Calculated properties

compound, space group, method, remark, net spin moment [μ_B/atom]
AuO, C2/c, r2SCAN, -, 0.00
monoclinic O₆Sc₂W, P2/c, r2SCANh, -, 0.00
cubic Na₂S₃Sn₂, I2₁3, r2SCAN+rVV10, -, 0.00
cubic GeMgNi₂, Fm3̄m, PBEsol, -, 0.00
TlSnF6, R-3, r2SCAN, -, 0.00
cubic Co₃Ge₃Sn₄, Im3̄m, r2SCAN, the magnetic order is undecided, 0.00
MgSb2O4, P42/mbc, r2SCAN+rVV10, -, 0.00
AcN, Fm-3m, HSE06, -, 0.00
rhombohedral Ga₃KP₄Zn, R3m, r2SCAN, -, 0.00
Ti2PTe2, R-3m, HSE06+D3, -, 0.00
NdHf3S6, C2/m, r2SCAN+rVV10, 4f moments left out, 0.00
tetragonal molybdenum(VI) oxide, I4/m, r2SCAN+U, -, 0.00
tetragonal Br₄Cu₂Zn, I4̄2m, r2SCAN+rVV10, -, 0.00
tetragonal InNb₂O₆, P4₂/mnm, r2SCAN, the magnetic order is undecided, 0.11
monoclinic Hf₃O₉Sb₂, C2, r2SCAN, -, 0.00
tetragonal CHf₂O, P4/mmm, r2SCAN, -, 0.00
wurtzite beryllium selenide, -, r2SCAN+rVV10, -, 0.00
monoclinic Ba₄K₂O₂₄Sb₂Sn₇, C2/m, r2SCAN, -, 0.00
cubic AuBiLaNa, F4̄3m, r2SCAN+rVV10, -, 0.00
monoclinic BiCa₂NaO₁₂Ti₄, Pm, r2SCANh, -, 0.00
orthorhombic CuRb₃S₄Ti, C222₁, HSE06, -, 0.00
nickel(II) orthosilicate spinel, -, r2SCAN, -, 0.00
tetragonal GeHf₂O₈Ti, I4̄, r2SCAN, -, 0.00
orthorhombic Al₂GeO₅, Imm2, r2SCAN, -, 0.00
(OF2)(PF5), P21, r2SCAN+rVV10, -, 0.00
half-Heusler hafnium nickel tin, F4̄3m, r2SCAN, -, 0.00
orthorhombic Ga₂GeN₄Zn, Pmc2₁, r2SCAN, -, 0.00
SnSb5Te4, I4/mmm, r2SCAN+rVV10, -, 0.00
BiInO3, Pna21, r2SCANh, -, 0.00
orthorhombic Ga₆LiSi, Imm2, r2SCAN+rVV10, -, 0.00
orthorhombic Cl₆K₂Th, Pbcn, r2SCAN+rVV10, -, 0.00
trigonal B₄C₃ScZr₄, P3m1, r2SCAN, -, 0.00